- Ba8RhAu2Ga (Cmmm): r²SCAN mean Bader charge on barium atoms 0.92 e, mean Bader charge on rhodium atoms -2.00 e, mean Bader charge on gold atoms -1.67 e, mean Bader charge on gallium atoms -1.99 e